Crystal  Symmetry  System  Theory  Remark  Result
beta-Ga2O3  C2/m  interstitial P, charge +5, no free-carrier scattering, averaged over directions  r2SCAN + T-matrix and Boltzmann transport  this method missed its lab check on dopants that give free carriers; the defect's scattering is probably a little low; rough, as a distortion around the defect is nearly unstable  defect concentration n_d that lowers κ_L by 10% at room temperature 4.2e+18 cm^-3; defect concentration n_d that lowers κ_L by 50% at room temperature 7.6e+19 cm^-3
the gas-phase oxidative addition RhCl3 + H2O → RhH(OH)Cl3  -  -  CCSD(T)//ωB97X-D3(BJ)  the same calculation in ωB97M-V missed its lab check on activation energies; a ground state's spin is unsure; its basis overbinds saddles with such heavy atoms, so the barrier is probably too low  activation enthalpy at 298 K relative to the separated reactants on the triplet surface 122.7 kJ/mol
amorphous oxide of Ga and Zn in the atomic ratio 2:1  -  O atom (bonded to 2 Ga and 1 Zn; 3.06 Å from the defect) at an O vacancy (charge +2; the missing O was bonded to 2 Ga and 1 Zn; nearest metals Zn at 2.2 Å, Ga at 2.7 Å, Ga at 3.3 Å, Ga at 3.5 Å and Zn at 3.5 Å)  DFT (r2SCAN)  such values missed their lab check; a learned potential made the glass  C_Q (e²qQ/h) of ¹⁷O 4.76 MHz; quadrupolar asymmetry 0.35
the reaction N2H4* → 2 NH2* on Ir(211) precovered with 12.8 F per nm²  -  1.09 nm² cell  harmonic transition-state theory on r2SCAN+rVV10//rev-vdW-DF2  the same calculation in rev-vdW-DF2 missed its lab check on clean surfaces' barriers; the layer rearranges into a higher form than its reference, and a lower one may exist; any barrier to entering the layer is left out  log10 of the reactive sticking coefficient at 300 °C, neglecting site blocking by the layer 0.0
amorphous oxide of In and Zn in the atomic ratio 5:1  -  In atom (neighbours O at 2.12, 2.17, 2.18, 2.26 and 2.31 Å; H at 1.94 Å; nearest metal Zn at 3.22 Å; 1.94 Å from the defect) at interstitial H (charge -1; as H on metal; nearest metals In at 1.9 Å, In at 2.0 Å, In at 2.9 Å, In at 3.1 Å and In at 3.3 Å)  LAK on r2SCAN geometries  such values missed their lab check, which had only other elements; a learned potential made the glass; usually not the lowest form at this charge; includes a lasting rearrangement of the glass  ¹¹⁵In quadrupolar coupling constant C_Q 176 MHz; quadrupolar asymmetry 0.55
AlCp adsorbed on Al/Cu-terminated θ-CuAl2(101)  -  -  rev-vdW-DF2  this method missed its lab check  formation energy (against AlCp(g)) -1.64 eV; E_form (ref. Al(s), CH4(g), H2(g)) 5.09 eV
Si(100)-(2×1), with one NH2 and one H on each dimer, and every NH2 on the same side of the row  -  surface Si atom (bonded to 3 Si, and to Ru of the adsorbate; 3.2 Å below the adsorbate-free surface's top heavy atom) beside reacted RuO4 (split into ORu (on Si) and 3 × O (on Si)), coverage 0.85 per nm²  r2SCAN on r2SCAN+rVV10 geometries  other products may be lower  ground-state partial charge on Si from Bader analysis 0.26 e; Bader charge on Si in the core-hole state, including the charge of the hole -1.17 e
amorphous oxide of Ga and Zn in the atomic ratio 5:1  -  Ga atom (neighbours O at 1.85, 1.86 and 1.88 Å; H at 1.55 Å; nearest metal Ga at 2.75 Å; 1.55 Å from the defect) at interstitial H (charge -1; as H on metal; nearest metals Ga at 1.5 Å, Ga at 2.5 Å, Ga at 2.8 Å, Ga at 2.9 Å and Ga at 2.9 Å)  LAK on r2SCAN geometries  such values missed their lab check; a learned potential made the glass; usually not the lowest form at this charge; includes a lasting rearrangement of the glass  ⁷¹Ga C_Q 21.1 MHz; quadrupolar asymmetry 0.88
bare Mo(110) slab  -  C atom (bonded to 3 C and Hf; one of 2 alike) of intact adsorbed Hf(MeCp)2Me(OMe), adsorbed at an areal density of 0.65/nm²  RPBE ΔSCF on r2SCAN+rVV10 geometries  not checked against measurements; partly dissociated, with a bond stretched by over 18%; at best metastable, as a reacted form is lower  core-level C 1s binding-energy shift (relative to C bonded to 3 C and Hf in gaseous Hf(MeCp)2Me(OMe), after adding the adsorbate-free surface's work function) -0.46 eV
Si(001) 2x1 (rest of the surface covered with H)  -  reaction Ge2H5* + H* → GeH2* + GeH4(g) (elimination from an adsorbed fragment; the group's GeH3 leaves with the other site's H, and its Ge atom bonds to that site) at the two atoms of one dimer (Ge-Ge2H5 and Ge-H), 2.36 nm² supercell  r2SCAN+rVV10  other bonds change too  zero-point vibrational energy correction to the reaction energy with the products separated -0.08 eV
MgO  Fm-3m  B on Mg's site next to a vacancy of O, charge +1, Cs symmetry, local vibrational mode: the highest of 2, an asymmetric O-B-O stretch  RPBE at r2SCAN's lattice  its lab check passed, but had no case like this  harmonic vibrational wavenumber 988 cm^-1
gaseous WOF4(NHMe2)  -  name: (dimethylamine)tetrafluorooxotungsten  G0W0@ωB97X-D3(BJ)//ωB97X-D3(BJ)  not checked against measurements  electron binding energy of occupied level 19, numbered downward from the highest with degenerate levels taken together 29.0 eV; electron binding energy of occupied level 20, numbered downward from the highest with degenerate levels taken together 29.8 eV; electron binding energy of occupied level 21, numbered downward from the highest with degenerate levels taken together 36.2 eV; electron binding energy of occupied level 22, numbered downward from the highest with degenerate levels taken together 36.8 eV
scission of surface-bound CHCHCH into surface-bound C2H2 and CH on Rh(100)  -  -  harmonic transition-state theory on rev-vdW-DF2  this method missed its lab check on barriers  log10 k_f(200 °C) in s⁻¹ 4.7; log10 k_f(300 °C) in s⁻¹ 6.2; log10 k_f(400 °C) in s⁻¹ 7.3; log10 of the reverse rate constant in s⁻¹ at 300 °C, per site at unit coverages -0.9
perovskite SrZrO3 with 1 La for Sr and 1 Li for Sr in 8 formula units  -  lowest arrangement found, stress-free, space group Pm, pseudocubic axes a ≤ b ≤ c, single domain at 0 K and fixed strain  DFT (PBEsol)  the same calculation in r2SCAN+rVV10 missed its lab check; the cell is polar, so this may be a frozen ferroelectric's response  isotropic average of the static dielectric tensor 36.0; static dielectric constant along a 42.1; static permittivity in the b direction 33.9; static dielectric constant along c 31.9
ruthenium monoaluminide  Pm-3m  interstitial C paired with interstitial O, CsCl-structured host, 108-site supercell, separation 4.21 Å, disjoint first-neighbour shells, local environment of C: 2 Al, 4 Ru and of O: 2 Al, 2 Ru  PBEsol on rescaled r2SCAN geometries  not checked against measurements  E_b (positive if bound) -0.017 eV
alpha-Al2O3  R-3c  Zn on Al's site next to interstitial H, net spin 1 μB at charge -1 and 0 μB at charge -2  HISS  one charge is never the lowest (negative U); the pair isn't bound at some charges; such values missed their lab check  lattice relaxation energy in charge state -1, starting from the relaxed structure of charge state -2 2.21 eV; S_HR in charge state -1, from the geometry of charge state -2 44; ħω_eff, charge state q = -1, along the -1/-2 configuration coordinate 45 meV; lattice relaxation energy in charge state -2, starting from the relaxed structure of charge state -1 2.30 eV; S_HR in charge state -2, from the geometry of charge state -1 41; ħω_eff, charge state q = -2, along the -1/-2 configuration coordinate 51 meV
quartz (silicon dioxide)  P3221  Zr-Zr pair (Zr_Si–Zr_Si), μ_tot(q = 0) = 0 μB, μ_tot(q = -1) = 1 μB, q = 0 in a metastable atomic configuration  HISS + one-dimensional multiphonon theory with HSE06 coupling  the same atoms are lower as another defect; the pair isn't bound at some charges; the carrier changes its orbital on the way; such values missed their lab check badly, and real capture can be far faster  direct nonradiative multiphonon electron capture cross section at room temperature, initial charge state 0 7.9e-15 cm²
α-AlF3(01-12), six-coordinated site  -  reaction Al(CH3CN)2* + 3 F* → Al vacancy + AlF3(CH3CN)2(g) at a top Al atom (originally bonded to 6 F), 1.92 nm² surface cell  ωB97M-V//r2SCAN+rVV10  not checked against measurements; a state may be metastable  energy cost of releasing the etch product from the surface into the gas phase 5.01 eV
interstitial H in amorphous Ga-Sn oxide (Ga:Sn = 1:1)  -  charge -1, as a hydroxyl whose O is bonded to Ga at 1.87 Å, Sn at 2.13 Å, with the next O 1.52 Å from H  DFT (r2SCAN)  a learned potential made the glass; this method's wavenumbers just missed their lab check  harmonic O–H bond-stretching wavenumber 2636 cm^-1; bond length d(O-H) 1.023 angstrom; Bader charge of H 0.65 e
Al0.25Ga0.75N/Si3N4 heterostructure formed on the polar surfaces of Al0.25Ga0.75N  -  N atom (bonded to 2 Si at 1.72 to 1.76 Å and 1 Ga at 1.97 Å; 0.0 Å from the defect's centre; 1.3 Å into the amorphous Si3N4 from the interface at the metal face (0001) of Al0.25Ga0.75N) at an N dangling bond (backed by two Si and one Ga) (charge +1; 1.3 Å into the amorphous Si3N4 from the interface at the metal face (0001) of Al0.25Ga0.75N) in a stack  PBEsol ΔSCF on HSE06 geometries  atoms' shifts narrowly missed their lab check; one small model of the interface; includes a wider rearrangement of the stack  defect-induced shift in the N 1s binding energy of the same atom -0.94 eV; contribution of initial-state effects to the nitrogen 1s XPS shift compared with the same atom without the defect -0.69 eV; final-state relaxation contribution to the N 1s BE shift vs. the same atom with no defect -0.25 eV
rutile titania  P42/mnm  Ag substitutional on Ti (Ag_Ti), charge -2, spin 1/2, about C2h symmetry, nucleus: Ti with 6 O at 1.81 to 2.03 Å, 2.95 Å from the atom with the most spin, mean of 2 alike  PBEsol on HSE06 geometries  not checked against measurements  ⁴⁷Ti quadrupolar coupling constant 28.6 MHz
hydrogen interstitial near the interface between monoclinic ZrO2(001) and amorphous SiO2  -  distance 0.4 Å into a-SiO2 from interface 1, bonding: 1 O (charge +1), 2 Zr (charge -1), E_F = VBM of m-ZrO2, referenced to H2 molecules  hybrid DFT (HSE06)  one site in one model; its depth differs with its charge; not checked against measurements  E_form(q = -1) 4.74 eV
RuCl4 + N2H4 → Ru(NH2NH)Cl3 + HCl TS (protolysis, gas phase)  -  reaction in the triplet state  ωB97X-D3(BJ)  -  breaking Ru–Cl bond length 2.55 angstrom; Mayer bond order (MBO) of the Ru–Cl bond being broken 0.47; breaking H–N bond length 1.54 angstrom; Mayer bond order (MBO) of the H–N bond being broken 0.16; distance between the Ru and N atoms of the bond being made 2.01 angstrom; Mayer bond order between the bond-forming Ru and N atoms 1.27
Si–O scission in Si(OH)3–OAl(OH)3⁻ by OH⁻ in aqueous solution (cluster model for Al-bearing silicate)  -  extra explicit waters: 3, etchant: 1 M, mechanism: associative  r2SCAN-D4/SMD//B3LYP-D4  this method missed its lab check; continuum solvation is poor at so high a charge; includes the metal's uptake of water; the metal may hold too few waters; forms with a further bridge, which can be much lower, were left out  product-complex free energy at 25 °C, referenced to the free reactants 3.5 kJ/mol